Computed values

| Formula | Symmetry | Method | Mean atomic volume [Å³ per atom] |
|---|---|---|---|
| rhombohedral MgZnHf2O6 | No. 146 | r2SCAN+rVV10 | 11.4 |